Calculated properties

Compound & Symmetry & Method & Result & expt. \\
\hline
AlGeSe & R-3m, #166 & r²SCAN & density 3.96 g/cm³; cohesive energy 3.92 eV/atom & - \\
intermetallic ZrNi$_{2}$Pt & I4/mmm, #139 & r²SCAN & density 11.89 g/cm³; energy above competing phases 81 meV/atom; cohesive energy 5.80 eV/atom; states at Fermi level 0.45 per eV per atom & - \\
TlBi2 & Cmmm & GGA-PBEsol & density 11.26 g/cm³; states at Fermi level 0.48 per eV per atom & - \\
BiBr & C2/m & r2SCAN+rVV10 & density 6.90 g/cm³; energy above competing phases 17 meV/atom; cohesive energy 2.54 eV/atom & - \\
intermetallic CaMgGa & P-62m, #189 & r²SCAN & density 3.06 g/cm³; energy above competing phases -16 meV/atom; cohesive energy 2.61 eV/atom; states at Fermi level 0.61 per eV per atom & - \\
KCu$_{4}$S$_{3}$ (potassium copper sulfide) & P4/mmm, #123 & r2SCAN+rVV10 & density 4.79 g/cm³; energy above competing phases -1 meV/atom; cohesive energy 3.85 eV/atom; states at Fermi level 0.41 per eV per atom & density 4.565 g/cm³ (tetragonal, X-ray density) \\
intermetallic LaAuBi & P6$_{3}$/mmc, #194 & r2SCAN+rVV10 & density 10.74 g/cm³; energy above competing phases 30 meV/atom; cohesive energy 4.48 eV/atom; states at Fermi level 0.04 per eV per atom & - \\
LiGaF$_{3}$ (lithium gallium fluoride) & P-1, #2 & r²SCAN & density 3.54 g/cm³; cohesive energy 4.22 eV/atom & - \\
Ni$_{4}$B$_{3}$ (nickel boride) & C2/c, #15 & r²SCAN & density 7.60 g/cm³; energy above competing phases -16 meV/atom; cohesive energy 5.59 eV/atom; states at Fermi level 0.39 per eV per atom & density 7.43 g/cm³ (monoclinic, theoretical density from lattice) \\
α-NaFeO2-type KBiSe$_{2}$ & - & r²SCAN & density 5.51 g/cm³; energy above competing phases -59 meV/atom; cohesive energy 2.97 eV/atom & - \\
intermetallic YbHgSn & P-62m, #189 & r²SCAN & density 10.55 g/cm³; energy above competing phases 47 meV/atom; cohesive energy 2.45 eV/atom; states at Fermi level 0.45 per eV per atom & - \\
Cs$_{2}$SnP$_{2}$ (cesium tin phosphide) & Ibam, #72 & r2SCAN+rVV10 & density 4.05 g/cm³; energy above competing phases 9 meV/atom; cohesive energy 2.95 eV/atom & - \\
Ba$_{3}$Ge$_{2}$O$_{4}$Te$_{3}$ & R3m, #160 & r²SCAN & density 5.24 g/cm³; energy above competing phases -19 meV/atom; cohesive energy 4.69 eV/atom & density 5.366 g/cm³ (trigonal, calculated from lattice parameters, X-ray) \\
BeCO$_{3}$ & Ama2, #40 & r2SCAN+rVV10 & density 2.24 g/cm³; energy above competing phases 16 meV/atom; cohesive energy 6.10 eV/atom & - \\
CuCoO$_{2}$ (copper cobalt oxide) & P6$_{3}$/mmc, #194 & r2SCAN+U & density 6.54 g/cm³; energy above competing phases -10 meV/atom & - \\
K$_{3}$Pd$_{2}$H$_{3}$ (potassium palladium hydride) & R-3m, #166 & r²SCAN & density 3.52 g/cm³; cohesive energy 2.33 eV/atom; states at Fermi level 0.258 per eV per atom & - \\